DFT results

DFT-r2SCAN run on In-Ga-O in the amorphous phase (In:Ga at. ratio 2:1), O atom (bonded to 2 In and 1 Ga; 3.00 Å from the defect) at an O vacancy holding two H (charge +2; as one H on metal and a hydroxyl; the missing O was bonded to 1 In and 2 Ga; nearest metals Ga at 2.0 Å, Ga at 2.1 Å, In at 2.4 Å, In at 3.0 Å and Ga at 3.7 Å) (remark: not checked against measurements; a learned potential made the glass; without the cell's charged background, about 0.2 eV higher per unit of positive charge; with the core hole its sign may differ) finished: initial-state O 1s binding energy relative to the average for oxygen in the defect-free film = 0.13 eV, initial-state ΔBE(O 1s) vs. the same atom without the defect = 0.12 eV
DFT-r2SCAN run on amorphous In-Ga-Zn-O (In:Ga:Zn = 1:3:2), O atom (bonded to 1 Ga and 3 Zn; 3.01 Å from the defect) at an O vacancy with one H 2.1 Å away (charge -1; as H on metal; the missing O was bonded to 1 In, 1 Ga and 1 Zn; the metals nearest to the vacant site are Zn at 1.5 Å, Ga at 1.6 Å, In at 2.4 Å, Ga at 3.1 Å and Zn at 3.3 Å) (remark: not checked against measurements; a learned potential made the glass; the structure isn't a minimum in HSE06; metals trap two of the electrons, and in HSE06 such forms are almost never as stable as charge +1; without the cell's charged background, about 0.2 eV higher per unit of positive charge; with the core hole its sign may differ) finished: initial-state O 1s binding energy relative to the average for oxygen in the defect-free film = 0.00 eV, initial-state ΔBE(O 1s) vs. the same atom without the defect = -0.14 eV
DFT-r2SCAN run on amorphous In-Ga-Zn-O (In:Ga:Zn = 2:3:1), O atom (bonded to 2 In and 1 Ga; 3.34 Å from the defect) at an O vacancy (charge 0; the missing O was bonded to 1 In and 2 Ga; nearest metals Ga at 1.6 Å, Ga at 1.6 Å, In at 2.3 Å, Ga at 3.5 Å and Ga at 3.8 Å) (remark: not checked against measurements; a learned potential made the glass; with the core hole its sign may differ) finished: initial-state O 1s binding energy relative to the average for oxygen in the defect-free film = 0.55 eV, initial-state ΔBE(O 1s) vs. the same atom without the defect = 0.24 eV
DFT-r2SCAN run on amorphous In-Ga-Zn-O (In:Ga:Zn = 4:1:1), O atom (bonded to 3 In and 1 Zn; 3.29 Å from the defect) at an O vacancy with one H 2.5 Å away (charge -1; as H on metal; the missing O was bonded to 4 In; the metals nearest to the vacant site are In at 1.9 Å, In at 2.0 Å, In at 2.0 Å, In at 2.4 Å and In at 3.7 Å) (remark: not checked against measurements; a learned potential made the glass; the structure isn't a minimum in HSE06; it may ionize in a larger cell; metals trap two of the electrons, and in HSE06 such forms are almost never as stable as charge +1; includes a lasting rearrangement of the glass; without the cell's charged background, about 0.2 eV higher per unit of positive charge; with the core hole its sign may differ) finished: initial-state O 1s binding energy relative to the average for oxygen in the defect-free film = 0.46 eV, initial-state ΔBE(O 1s) vs. the same atom without the defect = 0.07 eV
DFT-r2SCAN run on In-Ga-O in the amorphous phase (In:Ga at. ratio 1:5), O atom (bonded to 1 In and 2 Ga; 2.56 Å from the defect) at interstitial H (charge -1; as H on metal; nearest metals Ga at 1.7 Å, In at 1.8 Å, Ga at 2.3 Å, In at 2.8 Å and Ga at 3.6 Å) (remark: not checked against measurements; a learned potential made the glass; usually not the lowest form at this charge; without the cell's charged background, about 0.2 eV higher per unit of positive charge; with the core hole its sign may differ) finished: initial-state O 1s binding energy relative to the average for oxygen in the defect-free film = 0.05 eV, initial-state ΔBE(O 1s) vs. the same atom without the defect = 0.16 eV
DFT-r2SCAN run on In-Ga-O in the amorphous phase (In:Ga at. ratio 1:2), O atom (bonded to 1 In and 2 Ga; 2.75 Å from the defect) at an O vacancy holding one H (charge -1; as H on metal; the missing O was bonded to 1 In and 2 Ga; nearest metals Ga at 1.5 Å, In at 1.6 Å, Ga at 2.3 Å, Ga at 3.3 Å and In at 3.4 Å) (remark: not checked against measurements; a learned potential made the glass; metals trap two of the electrons, and in HSE06 such forms are almost never as stable as charge +1; without the cell's charged background, about 0.2 eV higher per unit of positive charge; with the core hole its sign may differ) finished: initial-state O 1s binding energy relative to the average for oxygen in the defect-free film = -0.25 eV, initial-state ΔBE(O 1s) vs. the same atom without the defect = -0.17 eV
DFT-r2SCAN run on amorphous In-Ga-Zn-O (In:Ga:Zn = 10:1:1), O atom (bonded to 3 In; 3.57 Å from the defect) at interstitial H (charge +1; as a hydroxyl; nearest metals In at 2.8 Å, In at 2.9 Å, In at 2.9 Å, In at 3.0 Å and In at 3.0 Å) (remark: not checked against measurements; a learned potential made the glass; includes a lasting rearrangement of the glass; without the cell's charged background, about 0.2 eV higher per unit of positive charge; with the core hole its sign may differ) finished: initial-state O 1s binding energy relative to the average for oxygen in the defect-free film = -0.82 eV, initial-state ΔBE(O 1s) vs. the same atom without the defect = 0.16 eV
DFT-r2SCAN run on Ga-Zn-O in the amorphous phase (Ga:Zn at. ratio 1:2), O atom (bonded to 1 Ga and 3 Zn; 2.60 Å from the defect) at an O vacancy holding one H (charge -1; as H on metal; the missing O was bonded to 4 Zn; nearest metals Zn at 1.8 Å, Zn at 1.8 Å, Zn at 2.0 Å, Zn at 2.2 Å and Ga at 3.1 Å) (remark: not checked against measurements; a learned potential made the glass; it may ionize in a larger cell; metals trap two of the electrons, and in HSE06 such forms are almost never as stable as charge +1; without the cell's charged background, about 0.2 eV higher per unit of positive charge; with the core hole its sign may differ) finished: initial-state O 1s binding energy relative to the average for oxygen in the defect-free film = 0.16 eV, initial-state ΔBE(O 1s) vs. the same atom without the defect = -0.33 eV